Simulation summary

AgBS₂ in C2/c, monoclinic by MS1 => hole conductivity effective mass (directional harmonic mean) 0.782 m₀
Au₂Ba in P6/mmm, hexagonal by DFT (r2SCAN) => lowest optical phonon frequency at Γ (imaginary shown as negative) 45.33 cm-1